DFT results

We ran r2SCAN on polar orthorhombic (Pca21) ZrO2 with La on 3.12% of the cation sites and V on 3.12% of the cation sites (stress-free, one quasi-random Zr30LaVO64 cell, single domain, axis 1 the long one and 3 along the polarization as counted from fluorite) (remark: not checked against measurements) and found that its elastic tensor component C11 is 281 GPa, its elastic tensor component C22 is 365 GPa, its elastic tensor component C33 is 360 GPa, its elastic tensor component C23 is 125 GPa, its elastic tensor component C13 is 85 GPa and its elastic tensor component C12 is 110 GPa.
When polar orthorhombic (Pca21) HfO2 with Ba on 6.25% of the cation sites and Ta on 12.5% of the cation sites (at zero stress, single quasirandom Hf26Ta4Ba2O64 supercell without domain walls, tensor axes: 1 long axis, 3 along P (P = 0 in fluorite)) is calculated with r²SCAN+rVV10 (remark: not checked against measurements), the elastic tensor component C11 is 337 GPa, the elastic tensor component C22 is 358 GPa, the elastic tensor component C33 is 350 GPa, the elastic tensor component C23 is 122 GPa, the elastic tensor component C13 is 102 GPa and the elastic tensor component C12 is 133 GPa.
We ran r²SCAN+rVV10 on polar Pca2₁ HfO2 containing Ag on 6.25% of cation sites together with compensating O-site vacancies on 4.69% of O sites (at zero stress, single quasirandom Hf30Ag2O61 supercell without domain walls, tensor axes: 1 long axis, 3 along P (P = 0 in fluorite)) (remark: not checked against measurements) and found that its elastic tensor component C11 is 316 GPa, its elastic tensor component C22 is 370 GPa, its elastic tensor component C33 is 389 GPa, its elastic tensor component C23 is 131 GPa, its elastic tensor component C13 is 123 GPa and its elastic tensor component C12 is 150 GPa.
We ran r2SCAN on polar Pca2₁ Hf0.75Zr0.25O2 containing Gd on 6.25% of cation sites together with compensating O-site vacancies on 1.56% of O sites (at zero stress, single quasirandom Hf23Zr7Gd2O63 supercell without domain walls, tensor axes: 1 long axis, 3 along P (P = 0 in fluorite)) (remark: not checked against measurements) and found that its elastic tensor component C11 is 359 GPa, its elastic tensor component C22 is 386 GPa, its elastic tensor component C33 is 383 GPa, its elastic tensor component C23 is 126 GPa, its elastic tensor component C13 is 109 GPa and its elastic tensor component C12 is 140 GPa.